First-principles data

Task: estimate the HSE06 on r²SCAN geometries result for a Zn atom (bonded to 4 O; 3.27 Å from the defect) at interstitial H (charge -1; as H on metal; nearest metals Zn at 1.7 Å, Zn at 1.8 Å, Zn at 2.6 Å, Zn at 3.3 Å and Zn at 3.3 Å) in gallium zinc oxide (amorphous, 1 Ga per 5 Zn) (remark: such values missed their lab check; a learned potential made the glass; usually not the lowest form at this charge; the sign means little, as η is near 1).
Answer: C_Q (e²qQ/h) of ⁶⁷Zn -27.1 MHz

Task: estimate the r²SCAN ΔSCF on r²SCAN+rVV10 geometries result for a C atom (in C2H5; bonded to 3 H and C) of reacted GaEt3 (split into C4H10ClGa (with Cl from the slab, with no bond to the surface) and C2H5 (on Si)) on Si(100)-(2×1):Cl with Cl–Si–Si–Cl dimers (coverage 0.85 per nm²) (remark: its lab check passed, but had no case like this; other products may be lower).
Answer: C 1s XPS binding energy referred to the vacuum level of the surface before adsorption and calibrated to a single measured peak 289.62 eV

Q: What does r2SCAN give for t-Hf0.5Zr0.5O2 (space group P42/nmc) co-doped with 3.12% La and 3.12% Al on cation sites plus 1.56% compensating V_O per O site (stress-free, one quasi-random Hf15Zr15LaAlO63 cell) (remark: not checked against measurements; the tetragonal cell is distorted, and is tetragonal only on average)?
A: The shortest axis of the pseudocubic unit cell is 5.101 angstrom, the intermediate pseudocubic lattice parameter is 5.122 angstrom and the largest of the three pseudocubic cell lengths is 5.143 angstrom.

Q: What does PBE0-D3(BJ)//ωB97X-D3(BJ) give for the gas-phase EI fragmentation AsH2(NCO) + e⁻ → [AsH(NCO)]⁺ + H + 2e⁻ (remark: not checked against measurements)?
A: The thermochemical threshold at 0 K is 11.44 eV.

Q: What does r2SCAN give for SnO2:Ti (P42/mnm, 4.17% of the Sn sublattice, [Ti] = 1.1×10²¹ cm⁻³) (periodic array of neutral dopants, at the undoped r2SCAN lattice, no spin-orbit coupling) (remark: the same calculation in HSE06 missed its lab check)?
A: The computed change in Eg with doping (host-like valence edge to host-like conduction edge) is 0.110 eV.

Q: What does harmonic transition-state theory on RPBE//rev-vdW-DF2 give for the reaction AlH2(Cp)* → AlH(Cp)* + H* on Al/Rh-terminated RhAl(110)?
A: The log10 of the forward rate coefficient in s⁻¹ at 200 °C is 12.7, the log10 of the forward rate coefficient in s⁻¹ at 300 °C is 12.8, the log10 of the forward rate coefficient in s⁻¹ at 400 °C is 12.8, the base-10 logarithm of the per-site reverse rate constant in s⁻¹ at 300 °C and unit coverages is 12.5 and the log10 of the reaction probability per gas-surface collision at 300 °C is 0.0.

Q: What does r²SCAN+rVV10//rev-vdW-DF2 give for the reaction MoH2Cp2(g) + 6 O3(g) → Mo(s) + 8 CO2(g) + 2 CO(g) + 6 H2(g) (remark: this method missed its lab check, putting depositions too far uphill)?
A: The electronic contribution to the reaction energy is -43.98 eV, the Gibbs reaction energy at 200 °C, all gases at 1 bar each is -50.36 eV, the Gibbs reaction energy at 300 °C, all gases at 1 bar each is -51.55 eV and the Gibbs reaction energy at 400 °C, all gases at 1 bar each is -52.73 eV.

Task: estimate the PBEsol result for planar-constrained hexagonal h-Zn0.67Mg0.33O with 8.33% of the cations replaced by Be (stress-free, one quasi-random Zn28Mg16Be4O48 cell) (remark: not checked against measurements).
Answer: relative energy (wurtzite phase = 0) 82.1 meV per formula unit

Q: What does RPBE on r²SCAN geometries give for slip on (011) with slip vector [100] in W in Pm-3n (between atomic planes 0.89 Å apart) (remark: not checked against measurements)?
A: The unstable stacking fault energy γ_usf with in-plane relaxation also allowed is 2377 mJ/m².

Task: estimate the collision-limit rate theory on PBE0-D3(BJ)//ωB97X-D3(BJ) result for the homogeneous gas reaction in which HfCl4 and AlI3 swap ligands to yield HfCl3I and AlClI2 (remark: not checked against measurements; no saddle was found, and the real rate may be far lower).
Answer: log10 of an upper limit on the rate constant (cm³ molecule⁻¹ s⁻¹) at 100 °C in the high-pressure limit -10.1, log10 of an upper limit on the rate constant (cm³ molecule⁻¹ s⁻¹) at 200 °C in the high-pressure limit -9.9, log10 of an upper limit on the rate constant (cm³ molecule⁻¹ s⁻¹) at 300 °C in the high-pressure limit -9.9 and log10 of an upper limit on the rate constant (cm³ molecule⁻¹ s⁻¹) at 400 °C in the high-pressure limit -9.8

Task: estimate the PBE0-D3(BJ)//ωB97X-D3(BJ) result for gaseous SiF3(NiPr2) (name: (diisopropylamino)trifluorosilane) (remark: not checked against measurements).
Answer: vertical IP 8.81 eV and adiabatic ionisation potential (AIP) 8.32 eV

Q: What does PBE0-D3(BJ)//ωB97X-D3(BJ) give for the gas-phase ion-pair formation e⁻ + BMe2(OH) → BMe2⁺ + OH⁻ + e⁻ (remark: not checked against measurements)?
A: The thermochemical threshold at 0 K is 10.70 eV.

Task: estimate the ωB97M-V//ωB97X-D3(BJ) result for the gas-phase dissociation WI3⁻ → WI2⁻ + I (remark: not checked against measurements).
Answer: E_diss at 0 K 3.08 eV

Task: estimate the RPBE//rev-vdW-DF2 result for *CH3CH(CH2)CH3 → *CH3C(CH2)CH3 + *H on Al3Ta(110) (Al-terminated) (remark: not checked against measurements).
Answer: ΔE_rxn (species adsorbed separately) 0.80 eV

Q: What does rev-vdW-DF2 give for the reaction [CH3][N]1[SiH]2[N]([CH3])[C]12[CH3]* → cyclo[C(CH3)N(CH3)SiHN(CH3)]* on Ir(111) (remark: this method missed its lab check; it probably has a faster way to split; further bonds break past the saddle)?
A: The transition-state energy relative to the gas-phase reactant is -3.64 eV.

Q: What does PBEsol ΔSCF on r²SCAN+rVV10 geometries give for a C atom (in C5CrO5; bonded to O and Cr, and to 2 Ru and Al of the surface; one of 2 alike) of reacted Cr(CO)6 (split into C5CrO5 (on Al and Ru) and CO (on Al and Ru)) on bare RuAl(110) (coverage 1.00 per nm²) (remark: its lab check passed, but had no case like this; other products may be lower)?
A: The C 1s core-electron binding energy (CEBE) from EF on a scale anchored to one measured line is 285.23 eV.

Q: What does r²SCAN ΔSCF give for an O atom (neighbours In at 2.07 Å (which has 5 O), In at 2.16 Å (6 O), In at 2.19 Å (5 O), In at 2.24 Å (5 O); 2.63 Å from the defect) at interstitial H (charge -1; as H on metal; nearest metals In at 1.9 Å, In at 1.9 Å, In at 3.1 Å, Zn at 3.1 Å and Zn at 3.2 Å) in indium zinc oxide (amorphous, 1 In per 2 Zn) (remark: not checked against measurements; a learned potential made the glass; usually not the lowest form at this charge; without the cell's charged background, about 0.2 eV higher per unit of positive charge)?
A: The ΔBE(O 1s) relative to the O mean in the defect-free film is -0.03 eV.

Task: estimate the ωB97X-D3(BJ) result for gaseous Zn(OAc) (name: (acetato)zinc).
Answer: ZPE correction 1.390 eV, lowest harmonic vibrational frequency 36 cm-1 and highest harmonic vibrational frequency 3196 cm-1

Task: estimate the LAK + Boltzmann transport with a constant mean free path result for BaPd5 in P6/mmm (r2SCAN structure) (remark: not checked against measurements).
Answer: transverse ordinary magnetoresistance Δρ/ρ0 (three-axis mean, B × mean free path = 100 T·nm) 2.2 %, transverse ordinary magnetoresistance Δρ/ρ0 (three-axis mean, B × mean free path = 1000 T·nm) 43 %, longitudinal Lorentz-force magnetoresistance Δρ/ρ0 (three-axis mean, B × mean free path = 100 T nm) 1.1 % and longitudinal Lorentz-force magnetoresistance Δρ/ρ0 (three-axis mean, B × mean free path = 1000 T nm) 16 %

Q: What does r²SCAN+rVV10 give for an antiparallel bilayer of WSe2 in AbA BaB stacking (sites lettered from the bottom, anions in capitals)?
A: The distance from the top atomic plane of the lower layer to the bottom atomic plane of the upper layer is 3.266 angstrom, the ω_shear (rigid layers) is 14.9 cm-1 and the out-of-plane rigid-layer mode frequency is 25.9 cm-1.

Q: What does LAK on r²SCAN geometries give for a Ga atom (bonded to 4 O; 2.98 Å from the defect) at interstitial H (charge -1; as a hydroxyl; nearest metals Zn at 2.5 Å, Zn at 2.6 Å, In at 2.7 Å, Ga at 3.0 Å and Zn at 3.0 Å) in amorphous oxide with a metal composition of In:Ga:Zn = 1:3:6 (remark: such values missed their lab check; a learned potential made the glass; it may ionize in a larger cell; metals trap two of the electrons, and in HSE06 such forms are almost never as stable as charge +1; includes a lasting rearrangement of the glass)?
A: The ⁷¹Ga NMR quadrupolar coupling parameter C_Q is 19.5 MHz.

Q: What does ωB97M-V//ωB97X-D3(BJ) give for electron-impact dissociative attachment of CHFI2 gas forming CHI2 and F⁻ (remark: not checked against measurements)?
A: The thermochemical threshold at 0 K is 1.14 eV.

Q: What does r2SCAN give for monoclinic (P21/c) ZrO2 with La on 6.25% of the cation sites and W on 3.12% of the cation sites (stress-free, one quasi-random Zr29La2WO64 cell)?
A: The mean static relative permittivity at constant strain is 22.2, the lowest principal static dielectric constant at constant strain is 17.6, the intermediate principal clamped static permittivity ε^S is 23.0 and the largest eigenvalue of the static dielectric tensor at fixed strain is 25.8.

Task: estimate the ωB97M-V//r²SCAN+rVV10 result for Mo(NtBu)2(NMe2)2 adsorbed on 4H-SiC(0001), with one OH on each top Si atom (coverage 0.56 per nm², intact) (remark: not checked against measurements; an idealized termination).
Answer: adsorption energy, negative when adsorption is favourable -0.92 eV

Q: What does PBE0-D3(BJ)/SMD//B3LYP-D4 give for the aqueous oxidation of the Si-Si bond of SiH(OH)-SiH2 in the ring SiH(OH)(SiH2)4 (a cluster model of amorphous silicon) by HO2⁻ (3 further explicit waters, etchant at 1 mol/L, multistep oxidation) (remark: this method missed its lab check; the change with temperature is unreliable)?
A: The per-bond log10 TST rate (rate in s⁻¹) for 1 M etchant at T = 80 °C is 7.7.

Q: What does DD-PBE0 on HSE06 geometries give for N on O's site next to N on O's site in bixbyite In2O3 in Ia-3 (charge +1, spin 1/2, about C2 symmetry, nucleus: N with 1 N at 1.40 Å and 3 In at 2.22 to 2.30 Å, part of the defect and with the most spin, mean of 2 alike)?
A: The isotropic ¹⁴N hfcc is 17.3 MHz, the nitrogen-14 anisotropic hyperfine parameter (A∥ − a)/2 is 22.8 MHz, the ¹⁴N nuclear quadrupole coupling constant is -3.96 MHz and the ∫(ρ↑ − ρ↓) dV over the atom's Voronoi cell is 0.440 electrons.

Task: estimate the transition-state theory on r²SCAN+rVV10 result for one HF molecule in SiO2 (amorphous, densified) (at one cell's bottleneck, in a ring of 6 Si and 6 O atoms, centred 1.8 Å from the nearest atom of the undisturbed glass, closest contact H to O 1.38 Å) (remark: not checked against measurements; the glass is a bond-switching model; may hold only below about 10^4 Pa; uncertain by an order of magnitude or more; a real film may be far more permeable).
Answer: log10 permeability coefficient (mol m⁻¹ s⁻¹ Pa⁻¹) for that cell at 25 °C, dilute gas -33.7

Task: estimate the HISS result for oxygen vacancy with incorporated nitrogen near the interface between amorphous Al2O3 and the amorphous InGa3Zn2O8 beneath it (4.9 Å into the amorphous InGa3Zn2O8 from interface 1) (remark: one site in one model; a lower structure may be missing; includes a wider rearrangement of the stack; not checked against measurements).
Answer: energy released on binding a free N atom, with the defect in charge state +2 both before and after 2.43 eV, energy required to remove the N atom to a free atom, with the Fermi level at the VBM of amorphous InGa3Zn2O8 4.16 eV and nitrogen binding energy (positive when bound, relative to the free atom) for a midgap Fermi level in amorphous InGa3Zn2O8 2.43 eV

Q: What does PBEsol give for a perovskite CaTiO3 supercell of 8 formula units with 1 Ti replaced by Y and another 1 by Ta (lowest arrangement found, stress-free, space group P1) (remark: not checked against measurements)?
A: The lowest zone-center optical phonon frequency of the 40-atom cell without LO-TO splitting is 60 cm-1 and the maximum optical phonon frequency at Γ (40-atom cell, LO–TO splitting neglected) is 820 cm-1.

Q: What does LDA give for a 5-layer stack of WS2 in AbA CaC AcA CaC AcA stacking (sites lettered from the bottom, anions in capitals) (remark: not checked against measurements)?
A: The energy of the valence band top measured from the vacuum level above is -5.289 eV and the vacuum-aligned CBM (top-side vacuum reference) is -4.355 eV.

Task: estimate the r²SCAN with a full core hole result for an O atom (of a hydroxyl; neighbours In at 2.14 Å (which has 6 O), In at 2.34 Å (6 O), In at 2.43 Å (5 O); H at 0.969 Å; 0.97 Å from the defect) at interstitial H (charge +1; as a hydroxyl; nearest metals In at 2.5 Å, In at 2.8 Å, In at 2.9 Å, In at 3.1 Å and In at 3.1 Å) in amorphous oxide with a metal composition of In:Ga:Zn = 3:1:1 (1 eV broadening, energy scale calibrated to ZnO's measured peak) (remark: such values missed their lab check; a learned potential made the glass).
Answer: O K-edge absorption threshold (taken at a cross-section of 0.25 Mb) 533.15 eV, centroid energy of the O K-edge absorption spectrum between 528 and 548 eV 539.29 eV, location of the 1st of 3 maxima in the O K-edge absorption cross-section 535.4 eV, O K-edge photoabsorption peak location (no. 2 of 3) 540.9 eV and position of the 3rd of 3 oxygen K-edge X-ray absorption peaks 547.4 eV

Task: estimate the LDA result for perovskite (CaTiO3)_8 containing 2 substitutional Zr at Ti positions (one quasi-random cell, stress-free, space group P21, pseudocubic axes a ≤ b ≤ c, single domain at 0 K and fixed strain) (remark: the same calculation in r2SCAN+rVV10 missed its lab check; functionals give different space groups; r2SCAN+rVV10 overestimates undoped CaTiO3's permittivity).
Answer: mean zero-frequency dielectric permittivity ε(0) 134, zero-frequency relative permittivity along a 212, static dielectric constant along b 72.8 and c-axis static κ 116